Crystal & Symmetry & System & Functional & Remark & Result \\
\hline
Zn2Sc2AsSbO2 & P4mm & - & PBEsol & - & computed band gap 0.00 eV \\
Zn3BeSe2STe & Cm & - & TPSSh & - & computed smallest direct gap 2.188 eV \\
ordered Hf0.75Ti0.25Sn2 & P422 & - & PBEsol & - & density of states within about 0.4 eV of the Fermi level 0.710 states/eV per atom; highest zone-centre vibration of the computed cell 245.2 cm⁻¹ \\
FeRuTiSc & F-43m & constrained to the ScZrRuFe lattice & rSCAN & doubtful & density of states within about 0.2 eV of the Fermi level 1.061 states/eV per atom; mean Fermi velocity 2.872 10⁵ m/s; spin polarisation near the Fermi level -60.65 %; largest spin moment on one atom 2.395 μB \\